First-principles data

r2SCAN-D4/SMD//B3LYP-D4 with no outer waters and a literature proton hydration energy predicts that the dissociation of aqueous [TiCl(OH)₃(H₂O)₂] into [TiCl(OH)₄]⁻, H⁺ and H₂O (remark: the same calculation in ωB97M-V/SMD missed its lab check; the method's mean absolute error on like measurements is 4.0 log units) has a pK_a at 25 °C of 3.7.
LAK on r2SCAN geometries predicts that an O atom (bonded to 3 In and 1 Zn at 1.97 to 2.36 Å) in non-crystalline In–Ga–Zn oxide with [In]:[Ga]:[Zn] = 10:1:1 (defect-free, quenched sample 4) (remark: such values missed their lab check; a learned potential made the glass; the sign means little, as η is near 1) has a ¹⁷O quadrupole coupling constant (C_Q) of -1.37 MHz.
RPBE//rev-vdW-DF2 gives cleavage of hydrogen from surface-bound HN(CH₃)₂, with N(CH₃)₂ and H both staying adsorbed, on Mo₅Si₃(110) terminated by silicon (remark: not checked against measurements) a reaction energy at infinite separation of the adsorbed species of -0.58 eV.
RPBE//rev-vdW-DF2 predicts that the H-transfer step from adsorbed SiH₂Br₂ to the Mo(111) surface, SiH₂Br₂* → SiHBr₂* + H* (remark: it probably has a faster way to split; the saddle is mainly another motion than the bond's breaking; further bonds break past the saddle) has an activation energy (E_a) relative to the adsorbed reactant state of 0.05 eV and an E_a,app (from the gas-phase reactant) of 0.10 eV.
ωB97M-V//r2SCAN+rVV10 with a CCSD(T) cluster correction gives the reaction CH3* → CH2* + H* (decomposition of an adsorbed fragment; the group's H moves to a surface C atom that is two bonds from its site) at two neighbouring top atoms (C-CH3 and bare C) on otherwise H-covered (0001̄) surface of 4H-SiC (0.98 nm² cell) (remark: r2SCAN+rVV10 missed its lab check on barriers) an activation energy E_a of 1.48 eV and a backward reaction barrier of 1.68 eV.
r2SCAN-D4//ωB97X-D3(BJ) predicts that the gas-phase dissociative electron attachment e⁻ + InMe(O2CH) → In(O2CH)⁻ + CH3 (remark: not checked against measurements) has an E_th (thermochemical, 0 K) of 0.28 eV.
LDA on r2SCAN+rVV10 geometries predicts that an isolated slab of 5 cation layers cleaved from bulk Fm-3m fluorite CeO₂ parallel to (111) (with 3 H2O taken up on each face per 51 Å² cell) (remark: not checked against measurements) has an energy relative to the bulk cubic (fluorite, Fm-3m) phase and free H2O at 0 K of 24.4 meV per cation.
r2SCAN+rVV10 predicts that the etch step (*N)3Si(NH2) + HF(g) + HF(g) → (*N)2SiF(NH2) + *NH + HF(g) (HF breaking the Si-N back bond, with a second HF as the proton's relay) on amorphous Si3N4 with 4.3 NH2 and 4.3 NH per nm² (at a site where one Si atom starts bonded to N at 1.73, N at 1.73, N at 1.79, N at 1.79 Å, 1.16 nm² cell) (remark: this method missed its lab check on barriers; a higher saddle may lie on the way; its edge-sharing tetrahedra may be unusually reactive; one patch of a glass that a learned potential made; one site of one small amorphous model; the saddle may be that of another motion; the surface is metastable, as it has a lower form) has an intrinsic barrier from the adsorbed state of 0.74 eV, an E_TS − E_separated reactants of -1.03 eV, a transition-state energy relative to the adsorbed products of 1.82 eV and an overall barrier including desorption (largest rise from any state to a later one) of 0.83 eV.
hybrid DFT (HSE06) predicts that O-vacancy defect near the interface between Al₂O₃ and Si(001) (4.3 Å into the amorphous Al2O3 from interface 1, the upper (001) face of Si against Al2O3, at a site bonded to 3 Al, Fermi level at the VBM of Si, against O2 molecules) (remark: one site in one model; includes a wider rearrangement of the stack; not converged with the cell's size; a lower structure may be missing; not checked against measurements) has a defect formation energy in charge state +2 of 3.48 eV.
RPBE//rev-vdW-DF2 predicts that ZnF₂(ads) on Ir(111) (remark: the same calculation in rev-vdW-DF2 missed its lab check) has a chemisorption or physisorption energy (negative if bound) of -0.70 eV and a formation energy relative to Zn(s), HF(g) and H₂(g) of -0.54 eV.
RPBE on r2SCAN geometries predicts that substitutional Ga on the W site in amorphous WN (mean over sites) (remark: not checked against measurements; a learned potential made the glass; only 1 site gave a value; sites were chosen for an easy hop of the host's atom) has a migration energy for exchange with a neighbouring W vacancy of 0.24 eV.
ωB97M-V/SMD//B3LYP-D4 gives the aqueous cleavage of the Si-O bond of SiF3-OSi(OH)3 (a cluster model of SiO2) by HO2⁻ (keeping its O-O bond) (3 further explicit waters, etchant at 1 mol/L, associative path) (remark: this method missed its lab check) a Gibbs free energy of association of the separated reactants into the reactant complex at 25 °C of -18.7 kJ mol⁻¹, a Gibbs free energy change at 25 °C from the separated reactants to transition state 1 (Si-O bond-forming step) of -13.0 kJ mol⁻¹, a relative free energy ΔG of the adduct IM1 at 25 °C (separated reactants taken as zero) of -16.6 kJ mol⁻¹, a G_rel of intermediate 2 (adduct, 25 °C, reference: reactants at infinite separation) of -66.9 kJ mol⁻¹, a G(TS3, Si-O forming) − G(separated reactants) at 25 °C of -45.5 kJ mol⁻¹ and a free energy of adduct intermediate IM3 with respect to the isolated reactants at 25 °C of -54.5 kJ mol⁻¹.
DFT (LDA) gives AlN (wurtzite), Zn content 4.17% and Zr content 4.17% of cation sites (stress-free, one quasi-random Al44Zn2Zr2N48 cell) a low-frequency dielectric constant for E ⊥ c, clamped cell of 8.57 and a static dielectric constant along c at fixed strain of 10.48.
ωB97M-V//ωB97X-D3(BJ) predicts that the gas-phase dissociative ionization e⁻ + SnMeBr3 → SnBr3⁺ + CH3 + 2 e⁻ (remark: not checked against measurements) has an E_th (thermochemical, 0 K) of 11.05 eV.
optB88-vdW//rev-vdW-DF2 gives the surface step H₂O* + I* → HI* + OH* on the Al/Co-terminated (110) face of CoAl (remark: not checked against measurements) a reaction energy at infinite separation of the adsorbed species of 1.06 eV.
ωB97M-V//ωB97X-D3(BJ) predicts that an intermediate complex in the ligand exchange HfCl₄ + SiH₂Cl₂ → HfHCl₃ + SiHCl₃ in the gas phase (singlet, with both the old and the new bonds) (remark: not checked against measurements) has an enthalpy relative to the separated reactants at 298 K of 88.8 kJ mol⁻¹.
PBEsol on r2SCAN+rVV10 geometries gives a shorted capacitor of polar (Pca21) Hf0.5Zr0.5O2 (111) between Ru(0001) electrodes (6 cation planes thick, ordered alloy, hcp Ru strained to fit the film, abrupt single-domain model, polarization counted from cubic fluorite, with 1/2 F added for each outermost cation at its top interface, at the top electrode) (remark: the same calculation in r2SCAN+rVV10 missed its lab check; includes any change in the interface's bonding) a switching-induced shift of the electron injection barrier (P away from minus toward the electrode) of -0.31 eV.
r2SCAN-D4//ωB97X-D3(BJ) predicts that the gas-phase ligand-exchange reaction RhCl(CO)₂ + AlH(CH₃)₂ → RhH(CO)₂ + Al(CH₃)₂Cl (remark: not checked against measurements) has an enthalpy of reaction at 298 K of -80.2 kJ mol⁻¹.
DFT (r2SCAN) gives the silicon vacancy in ScSi (scandium monosilicide) [Cmcm] (remark: this method missed its lab check on diffusion in compounds; a lower path may exist) an energy barrier for migration in the a direction, E_m of 3.96 eV, an activation energy for diffusion along a (formation + migration), stoichiometric crystal at 300 °C of 6.08 eV, a migration barrier along b of 4.06 eV and an E_f + E_m for diffusion along [010], stoichiometric crystal at 300 °C of 6.18 eV.
RPBE predicts that Al substituting for Sc at the coincidence interface of Al3Sc(111) with Si-terminated 3C-SiC(111) (one antisite atom per 1.16 nm², matched at 4:13 surface cells, rotated by 13.9°, SiC strained by 4.1% and 4.1%) (remark: the same calculation in r2SCAN missed its lab check; an idealized interface, with no sites tried inside the SiC; the conductor would break within itself first; includes a transfer of charge that parted faces wouldn't have) has a Rice–Wang ΔW_sep per antisite atom (SiC fracture surface, < 0 embrittling) of -0.24 eV.
r2SCAN ΔSCF on r2SCAN+rVV10 geometries predicts that a surface Si atom (bonded to 4 Ni and Si, and to Cl of the adsorbate; 0.1 Å above the adsorbate-free surface's top heavy atom) beside intact adsorbed MoOCl4 on clean NiSi(010) surface (indexed in Pnma with b as the shortest axis) (coverage 0.89 per nm²) (remark: its lab check passed, but had no case like this; the thin slab distorts; the surface is metastable, as it has a lower form; at best metastable, as a reacted form is lower) has a Si 2p3/2 core-electron binding energy (CEBE) from E_F on a scale anchored to one measured line of 99.85 eV, a Si 2p3/2 chemical shift referenced to the substrate's own Si 2p3/2 line of 0.29 eV, a Si 2p3/2 XPS shift due to initial-state effects, measured from the substrate's own peak of 0.21 eV and a relaxation contribution to the Si 2p3/2 chemical shift with respect to the substrate peak of 0.08 eV.
DD-PBE0 on HSE06 geometries gives germanium replacing silicon neighboring germanium replacing silicon in α-quartz silica (charge -1, spin 1/2, about C1 symmetry, nucleus: Ge with 4 O at 1.79 to 1.92 Å, part of the defect and with the most spin) (remark: this charge is never the stable one; the sign means little, as η is near 1) a ⁷³Ge quadrupolar coupling constant of -34.2 MHz.
r2SCAN+rVV10 predicts that the reaction Mo(MeCp)(CO)2(NO) → Mo(MeCp)(CO)(NO)* + CO (Mo(MeCp)(CO)2(NO) = dicarbonyl(methylcyclopentadienyl)(nitrosyl)molybdenum) on Si(100)-(2×1), with one H on each dimer atom (1.18 nm² cell) has a Mo–C separation at the saddle point for the bond that breaks of 2.36 angstrom, a minimum possible magnitude of the transition state's imaginary frequency of 167 cm-1 and a zero-point energy difference between the transition state and the separated reactants of -0.02 eV.
DFT (r2SCAN) predicts that an O atom (bonded to 1 Ga and 2 Zn; 2.90 Å from the defect) (the higher in coupling of 2 such) at an O vacancy holding one H (charge -1; as H on metal; the missing O was bonded to 1 Ga and 2 Zn; nearest metals Zn at 1.8 Å, Zn at 2.1 Å, Zn at 2.7 Å, Zn at 2.7 Å and Ga at 2.9 Å) in a-Ga-Zn-O (cation ratio Ga:Zn = 1:5) (remark: such values missed their lab check; a learned potential made the glass; metals trap two of the electrons, and in HSE06 such forms are almost never as stable as charge +1; the sign means little, as η is near 1) has a ¹⁷O quadrupole coupling constant (C_Q) of 4.55 MHz and a quadrupole asymmetry parameter η of 0.95.